First-principles data

F_N defect near the interface of Si3N4 with the polar faces of GaN, 6.1 Å into the GaN from interface 1, the Ga face, (0001), of GaN against Si3N4 / HSE06 (remark: one site in one model; a metastable level; this method missed its lab check) / (+2/+1) charge transition level above the VBM of GaN: 2.88 eV / (+1/0) charge transition level above the VBM of GaN: 2.32 eV